First-principles data

Q: What does r²SCAN+U give for CdMnFe4O8 in F-43m?
A: The energy of the FM state above the lowest magnetic order (collinear or noncollinear) is 90 meV per magnetic atom.

Q: What does r²SCAN give for VCoGa2 in Pnma?
A: The energy of the FM state above the lowest magnetic order (collinear or noncollinear) is 52 meV per magnetic atom.

Task: estimate the r²SCAN result for Re3Mn in P63/mmc.
Answer: energy of the FM state above the lowest magnetic order (collinear or noncollinear) 46 meV per magnetic atom

Q: What does r²SCAN+U give for MgCr2O4 in Fd-3m?
A: The energy of the FM state above the lowest magnetic order (collinear or noncollinear) is 26 meV per magnetic atom.